Li$_{2}$BaGe in Pmmn, orthorhombic by GGA-PBE => magnetic moment 0.00 μ_B/atom